1. amorphous SiO2 with 4.1 OH/nm², reaction [C4H10O3P]* + Mo(CO)6 → [C4H10O3P]Mo(CO)5* + CO at a full inhibitor layer of butylphosphonic acid (bound by BuPO3H2 + OH* → PC4H10O3* + H2O; 3.4 per nm²), less one molecule per cell,, 1.45 nm² supercell, gas pressure 10 Pa: transition-state theory on r²SCAN+rVV10 (remark: not checked against measurements; one patch of a glass that a learned potential made; the separated products may be too high; the slab has a lower form; with estimated vibrations) Arrhenius activation energy of the gaseous product's desorption step, 250 °C 0.08 eV, log10(A_des / s⁻¹) for the gaseous product at 250 °C 13.5, base-10 logarithm of the product desorption rate constant in s⁻¹ at 250 °C 12.8
2. A-type lanthanum oxide, vacancy–vacancy complex (v(La)–v(O)), charge -2, spin 1/2, on the O site with 4 La at a mean 2.39 Å, about Cs symmetry, nucleus: La with 6 O at 2.35 to 2.66 Å, 4.02 Å from the atom with the most spin, mean of 2 alike: r²SCAN on HSE06 geometries (remark: the isotropic part lacks core polarization) ¹³⁹La isotropic hyperfine coupling constant 279 MHz, ¹³⁹La dipolar hyperfine term A_dip (A∥ = A_iso + 2A_dip) 24.7 MHz
3. InGaZnO4 with an amorphous structure, O atom (bonded to 1 In, 1 Ga and 2 Zn; 2.90 Å from the defect) at an O vacancy holding one H (charge +1; as H on metal; the missing O was bonded to 3 In and 1 Zn; nearest metals In at 2.1 Å, In at 2.3 Å, In at 2.4 Å, Zn at 2.4 Å and Zn at 3.0 Å): HSE06 on r²SCAN geometries (remark: such values missed their lab check; a learned potential made the glass) ¹⁷O C_Q 4.20 MHz
4. HZO (Pc, no. 7), aluminum–vacancy complex (Al(Hf)–v(O)), polar orthorhombic phase, Hf and Zr in alternate (001) planes, charge +2, spin 1/2, on the O site with 2 Hf and 2 Zr at a mean 2.19 Å, about C1 symmetry, nucleus: Al with 6 O at 1.91 to 1.96 Å, part of the defect, 1.94 Å from the atom with the most spin: HSE (remark: the isotropic part lacks core polarization) a_iso(²⁷Al) -26.6 MHz, ²⁷Al anisotropic hyperfine constant b (A∥ = a + 2b) 0.99 MHz